Calculated properties

Formula & Space group & Case & expt. & Theory & Result \\
\hline
Sc$_{2}$O & I4$_{1}$/amd & - & - & r2SCAN-L & density of states N(E) averaged over approximately E$_{F}$ ± 0.2 eV 0.639 states/eV per atom \\
antiperovskite Sr3SnO & Pm-3m & +1.6% uniaxial strain along [001] & - & PBEsol & cell volume per atom 26.6 A^3/atom \\
In2As & P63/mmc & - & - & PBEsol & cell volume per atom 23.1 A^3/atom \\
B4 zinc oxide & - & (11$\bar{2}$0) biaxial strain, ε$_{∥}$ = +1.6%, ε$_{⊥}$ = 0 & unstrained ZnO (P63mc): band gap = 3.2 eV (300 K) & MVS & theoretical band gap E$_{g}$ 1.40 eV \\